DFT results

With WC, we obtain for a (100) slab of ScSeS in P2$_{1}$ (slab thickness = 11.0 Å) (remark: doubtful: the cell's symmetry or starting geometry may have kept it from a lower structure) an E$_{vac}$ − E$_{F}$ of 4.28 eV. With GGA-PBEsol, we obtain for AlRbS$_{2}$ in C2/c an electron band mass of 0.32 m0. With GGA-PBEsol, we obtain for the V$_{\mathrm{As}}^{0}$ defect (site 2 of 6) in Ga$_{3}$In$_{2}$BAs$_{6}$ in Pmm2 (24-atom host supercell, chemical potentials taken from the elemental phases) a formation energy of 2.01 eV. Calculations on Nb2Mn3Al in P63/mmc with GGA-PBEsol yield an elastic stiffness coefficient c$_{13}$ of 146.0 GPa, an elastic stiffness coefficient c$_{33}$ of 369.4 GPa, an elastic stiffness coefficient c$_{44}$ of 80.93 GPa, a largest atomic spin magnetic moment of 0.630 Bohr magnetons, a Poisson's ratio ν$_{H}$ in the Hill approximation of 0.374 and a longitudinal sound speed in the polycrystalline material of 6.200 km s⁻¹. Calculations on a neutral F interstitial in Na3BS3 in C2/c (28-atom cell, from the pure elements) with GGA-PBEsol yield a formation energy of -1.82 eV. Calculations on Al$_{3}$NiPt$_{2}$TiHf$_{2}$ in Amm2 with BLYP (remark: doubtful: the cell and its end members may not have kept one structure) yield an enthalpy of mixing ΔH$_{mix}$ from the P$\bar{6}$2m end members Hf$_{3}$Pt$_{2}$NiAl$_{3}$ and Ti$_{3}$Pt$_{2}$NiAl$_{3}$ of 5.456 meV per atom. With r²SCAN, we obtain for BaCaNi2Si2 in P4mm a unit-cell edge length a of 3.982 Å and a c lattice constant of 8.806 Å. Calculations on Bi$_{3}$Sr$_{3}$BaLiO$_{12}$ in R$\bar{3}$m with HSE (remark: doubtful) yield a hole effective mass (harmonic mean over directions) of 1.309 m0. With PET-MAD-S 1.6 (machine-learned potential), we obtain for Ga$_{2}$In$_{4}$PAs$_{5}$ in Pm an E$_{form}$ of -0.39 eV atom⁻¹. Calculations on the Pb$_{\mathrm{Ge}}$ defect in ordered Sn$_{0.8}$Ge$_{0.2}$Se in I4 (substituted fraction x = 1/4) with r²SCAN+rVV10 yield a substitutional energy of -0.99 eV. Calculations on the I$_{\mathrm{Te}}$ defect in Cu$_{3}$TiTe$_{3}$Se in R3m (substituted fraction x = 1/12) with r²SCAN yield a density of states within about 0.4 eV of the Fermi energy of 0.583 states/eV per atom. With DFT-LDA, we obtain for CoNi5 in P4/mmm a magnetization M of 0.77 Bohr magnetons per atom. Calculations on ordered Mg$_{0.2}$Cd$_{0.8}$Se$_{0.2}$Te$_{0.8}$ in Cm with HSE yield a unit-cell edge length a of 15.14 Å, a cell parameter along the b axis of 4.572 Å, a c lattice constant of 11.18 Å, a density of 5.246 g/cc, a mean nearest-neighbour distance of 2.754 Å and a ∠(a, c) of the conventional cell of 119.6 deg. With MS1, we obtain for the (100) surface of AgPbSeF in P4/nmm (12.3 Å film) an electron affinity of 3.30 eV. With GGA-PBEsol, we obtain for a (100) slab of MgSrSi in Pnma (slab thickness = 3.9 Å) an E$_{vac}$ − E$_{F}$ of 3.12 eV. Calculations on a (0001) slab of Ga$_{2}$Zn$_{2}$Pt$_{2}$Sc in R$\bar{3}$m (slab thickness = 13.8 Å) with HSE yield a density of states within about 0.2 eV of the Fermi energy of 0.362 states/eV per atom.